Calculated properties

Crystal	Symmetry	Case	observed	Method	Remark	Result
ordered Ga0.5Al0.5As	Pm	neutral As self-interstitial, pure-element reservoirs, 48-atom supercell	-	MS-B86bl	doubtful: it includes the strain energy of another functional's geometry	formation energy 3.54 eV
Lu2CCl2	C2/m	-	-	PBEsol+D3	-	mean atomic volume 19.0 Å³ per atom
MgSiO3 post-perovskite	Cmcm	Se substituting for Mg, 1 in 6	-	PBEsol	-	substitution energy E_sub 8.33 eV
Cd6SSe2Te3	Pmm2	Sb atom occupying a Se lattice site, on 1 of 4 sublattice sites	-	DD-r²SCANH	-	computed widest band gap in the vicinity of the Fermi level 0.540 eV; computed gap between the highest occupied and lowest unoccupied levels 0.000 eV; total spin moment m_s of the cell 1 μB; maximum local spin moment 0.386 μB
Cd4Se3Te	P-4m2	neutral Te vacancy, 32-atom cell, from the pure elements	-	PET-OMAD-S (machine-learned potential)	-	formation energy 2.42 eV
BaIr2Sn2	P4/nmm	-	-	HSE06	-	computed band gap E_g 0.00 eV
Sc4GeS3	I4/mmm	(100) surface, film thickness 7.8 Å	-	r2SCAN	-	average nearest-neighbor distance ⟨d_NN⟩ 2.572 Å; separation of the film's two opposite outermost atomic planes 5.731 Å; shortest nearest-neighbor distance 2.481 Å
Zr2FeIn	P4/mmm	(110) surface, film thickness 8.9 Å	-	HSE06	-	net magnetization 0.12 μB/atom
Sn7Si9	Cm	neutral Sn vacancy (site 5 of 7), 48-atom cell, Si-rich	-	LDA	doubtful: it includes the strain energy of another functional's geometry	formation energy 1.14 eV
TlCrVI6	P312	-	-	PBEsol	-	elastic modulus C44 9.33 GPa; maximum local spin moment 3.239 μB; ν (Hill average) 0.294; isotropic aggregate V_P 2.353 km s⁻¹; polycrystalline shear wave velocity 1.270 km s⁻¹; elastic-constant Debye temperature T_D 127.5 K
FrAgSnCl6	P312	-	-	HISS	doubtful	m_h* (harmonic average over directions) 5.307 mₑ
stannite Cu2ZnGeTe4	-	Pb atom occupying a Ge lattice site, on 1 of 4 sublattice sites	-	HSE06	doubtful: it includes the strain energy of another functional's geometry	substitution energy E_sub 0.37 eV
Ta2Ru	P4/mmm	(101) surface, film thickness 12.1 Å	-	HSE06	-	work function 4.17 eV
V4Ru4Ir5	I4/m	(100) surface, film thickness 14.5 Å	-	r2SCAN	-	near-Fermi-level density of states (DOS, window half-width ≈ 0.2 eV) 0.902 states/eV per atom
Ni8ZnSi2	Immm	-	-	r2SCAN	-	mean atomic volume 11.0 Å³ per atom
HfTiO4	Pnc2	neutral Ti-on-Hf antisite, 24-atom cell	HfTiO4 (orthorhombic, Pbcn): optical gap = 3.42 eV (film, annealed, indirect allowed transition, XPS Hf:Ti 0.38:0.62, optical absorption)	HSE06	-	computed widest band gap in the vicinity of the Fermi level 4.463 eV; computed gap between the highest occupied and lowest unoccupied levels 4.463 eV
ScWCr4	F-43m	neutral Cr-on-Sc antisite defect, calculated in a cell of 24 atoms	-	LDA	-	near-Fermi-level density of states (DOS, window half-width ≈ 0.4 eV) 0.953 states/eV per atom; spin polarisation in the vicinity of the Fermi level 10.07 %; total spin moment m_s of the cell 2.943 μB; maximum local spin moment 1.886 μB
Pd3Ni3Ge2Si	P-62m	(10-10) surface, film thickness 21.5 Å	-	HSE06	-	near-Fermi-level density of states (DOS, window half-width ≈ 0.2 eV) 0.207 states/eV per atom
SrInP	P4/nmm	(100) surface, film thickness 10.7 Å	-	HSE06	doubtful	work function 3.63 eV
SrLaAsSe	R3m	Br atom occupying a Se lattice site, on 1 of 7 sublattice sites	-	rSCAN	doubtful: it includes the strain energy of another functional's geometry	substitution energy E_sub 0.44 eV
Y2PtZn3	Pmm2	neutral Zn vacancy (next to 3 Zn), 24-atom cell	-	OFR2	-	near-Fermi-level density of states (DOS, window half-width ≈ 0.4 eV) 0.667 states/eV per atom
Sr2Pd3	C2/c	Ta atom occupying a Sr lattice site, on 1 of 12 sublattice sites	-	SevenNet-l3i5 (machine-learned potential)	-	substitution energy E_sub 2.52 eV
MgY2Zn4	C2/m	-	-	LDA	-	near-Fermi-level density of states (DOS, window half-width ≈ 0.4 eV) 0.601 states/eV per atom
CuAlSeTe	I212121	-	-	PET-OMat-S (machine-learned potential)	-	mean atomic volume 25.0 Å³ per atom